Calculated properties

- low quartz (silica), Cr replacing Si: r2SCAN Q_Bader(Cr), q = +2 2.30 e, Q_Bader(Cr), q = +1 2.21 e, Q_Bader(Cr), q = 0 2.10 e, Q_Bader(Cr), q = -1 1.89 e, Q_Bader(Cr), q = -2 1.47 e
- B-niobium pentoxide [C2/c], Cr replacing Nb: r2SCAN Q_Bader(Cr), q = +1 2.28 e, Q_Bader(Cr), q = 0 2.21 e, Q_Bader(Cr), q = -1 2.10 e, Q_Bader(Cr), q = -2 1.94 e
- anosovite-type tantalum(V) nitride, Cr interstitial: r2SCAN Q_Bader(Cr), q = +6 1.80 e, Q_Bader(Cr), q = +4 1.70 e, Q_Bader(Cr), q = +3 1.58 e, Q_Bader(Cr), q = +2 1.36 e, Q_Bader(Cr), q = +1 1.18 e
- rhombohedral indium gallium zinc oxide (ZnInGaO4) [R3m], Cr interstitial: r2SCAN (remark: the guest may have taken a host atom's site) Q_Bader(Cr), q = +5 2.14 e, Q_Bader(Cr), q = +4 2.00 e
- tetragonal ordered Ge0.25Si0.75 [P-4m2], Cr replacing Ge, chemically ordered alloy: r2SCAN (remark: may be far off, from a poor partition) Q_Bader(Cr), q = 0 0.63 e, Q_Bader(Cr), q = -1 0.64 e
- wurtzite GaN [P63mc], interstitial Cr: r2SCAN Q_Bader(Cr), q = +3 1.47 e, Q_Bader(Cr), q = +2 1.19 e, Q_Bader(Cr), q = +1 0.84 e, Q_Bader(Cr), q = 0 0.80 e
- 4H-silicon carbide, Cr interstitial: r2SCAN Q_Bader(Cr), q = +3 1.17 e, Q_Bader(Cr), q = +2 0.83 e, Q_Bader(Cr), q = +1 0.45 e, Q_Bader(Cr), q = 0 0.25 e
- normal spinel magnesium aluminate, Cr interstitial: r2SCAN Q_Bader(Cr), q = +4 2.04 e, Q_Bader(Cr), q = +3 1.82 e, Q_Bader(Cr), q = +2 1.38 e, Q_Bader(Cr), q = +1 0.85 e, Q_Bader(Cr), q = 0 0.13 e, Q_Bader(Cr), q = -1 -0.48 e
- orthorhombic ordered Hf0.5Zr0.5O2 [Cmmm], Cr interstitial: r2SCAN (remark: this charge state isn't settled) Q_Bader(Cr), q = +1 1.22 e
- sinoite (disilicon dinitride oxide), Cr replacing Si: r2SCAN Q_Bader(Cr), q = +2 2.02 e, Q_Bader(Cr), q = +1 1.96 e, Q_Bader(Cr), q = 0 1.88 e, Q_Bader(Cr), q = -1 1.71 e, Q_Bader(Cr), q = -2 1.38 e, Q_Bader(Cr), q = -3 1.36 e
- monoclinic boron carbide (B4C) [Cm], Cr interstitial: r2SCAN Q_Bader(Cr), q = +3 1.21 e, Q_Bader(Cr), q = +2 1.12 e, Q_Bader(Cr), q = 0 0.86 e, Q_Bader(Cr), q = -2 0.75 e
- gallium arsenide (GaAs), Cr replacing Ga: r2SCAN Q_Bader(Cr), q = +1 1.03 e, Q_Bader(Cr), q = 0 1.00 e, Q_Bader(Cr), q = -1 0.91 e
- β-Ga2O3 [C2/m], interstitial Cr: r2SCAN Q_Bader(Cr), q = +4 2.08 e, Q_Bader(Cr), q = +3 1.84 e, Q_Bader(Cr), q = +1 1.04 e, Q_Bader(Cr), q = 0 1.09 e
- hexagonal germanium dioxide, Cr replacing Ge: r2SCAN Q_Bader(Cr), q = +2 2.28 e, Q_Bader(Cr), q = +1 2.18 e, Q_Bader(Cr), q = 0 2.07 e, Q_Bader(Cr), q = -1 1.87 e
- A-lanthanum oxide, Cr replacing La: r2SCAN Q_Bader(Cr), q = -3 0.56 e
- monoclinic ordered Ga0.125Al0.875N [Cm], Cr interstitial, chemically ordered alloy: r2SCAN (remark: this charge state isn't settled) Q_Bader(Cr), q = 0 0.66 e